Computed values

Within PBEsol, tetragonal PbB2Se4 (space group I422, No. 97) is found to have a V/N of 22 A^3/atom.

Within r²SCAN, orthorhombic intermetallic TaPt2 (space group Cmcm, No. 63) (ε = +1.5% along [100], all other strain components zero) (remark: without LO-TO splitting) is found to have a highest Γ-point phonon frequency of 173 1/cm.

Within HSEsol, tetragonal YLuV2O8 (yttrium lutetium vanadium oxide) (space group I-4, No. 82) is found to have a computed direct gap E_g,dir of 4.218 eV.

GaPO4 (space group C2221) was studied in HSE06+BSE, where its E_b^exc of the direct-exciton ground state equals 1.143 eV and its refractive index n at 589 nm with electron-hole interaction equals 1.642. In experiments on GaPO4 (cristobalite type), the refractive index is 1.56 (at 589 nm).

Within PBEsol+SOC, tetragonal ordered Ta0.5Nb2.5Fe (space group I4/mmm, No. 139) is found to have a magnetic moment of 0.1 μB per atom.

tetragonal K2MgGeS4 (space group I-42m, No. 121) was studied in PBEsol, where its elastic stiffness c33 equals 93.12 GPa, its elastic stiffness c44 equals 11.37 GPa, its VRH Poisson's ratio equals 0.264, its longitudinal wave velocity of the polycrystalline aggregate equals 4.237 km s⁻¹, its polycrystalline shear wave velocity equals 2.400 km s⁻¹ and its Θ_D (elastic) equals 278.6 K.

hexagonal intermetallic HfPt2Ga (space group P63/mmc, No. 194) (ε_biax = +0.75% in the (11-20) plane) was studied in HISS, where its V/N equals 17 A^3/atom.

Within PBEsol, tetragonal intermetallic Mo4Cr (space group I4/m, No. 87) is found to have a lowest zone-center optical phonon frequency (negative if imaginary) of 170.0 1/cm.

Within r²SCAN, tetragonal ordered MgS0.8Te0.2 (space group I-4, No. 82) is found to have an ε_∞ (isotropic average) of 4.091, a long-wavelength refractive index n_∞ averaged over polarisation directions of 2.023 and a birefringence (n_e − n_o) of -0.004.

rhombohedral NaAg2ScCl6 (sodium silver scandium chloride) (space group R-3, No. 148) (-1% [1-100] uniaxial strain) was studied in r²SCAN, where its static k value equals 10.

Within optB88-vdW, tetragonal intermetallic TiAuIn2 (space group P4/mmm, No. 123) (-3.6% [001] uniaxial strain) (remark: without LO-TO splitting) is found to have a highest Γ-point phonon frequency of 210 1/cm.

cubic Ca4Po3Te (space group Pm-3m, No. 221) was studied in r²SCAN+D3(BJ)-ATM, where its lowest zone-center optical phonon frequency (negative if imaginary) equals 43.15 1/cm, its ε_∞ (isotropic average) equals 6.596, its long-wavelength refractive index n_∞ averaged over polarisation directions equals 2.568 and its birefringence (n_e − n_o) equals 0.000.

Within PBEsol, Y4GaN5 (space group Immm) is found to have a lowest zone-center optical phonon frequency (negative if imaginary) of -226.4 1/cm.

tetragonal BaCoCuP2 (barium cobalt copper phosphide) (space group I-4m2, No. 119) was studied in r²SCAN (remark: without LO-TO splitting), where its highest Γ-point phonon frequency equals 341 1/cm.

Within SevenNet-0 (machine-learned potential), tetragonal W2TiB2 (tungsten titanium boride) (space group P4/mbm, No. 127) (remark: without LO-TO splitting) is found to have a highest Γ-point phonon frequency of 575 1/cm.

Within HSE06+D3(BJ), monoclinic GeCl4 (space group C2/c, No. 15) (at a pressure of 3 GPa) is found to have a lowest zone-center optical phonon frequency (negative if imaginary) of 57.01 1/cm.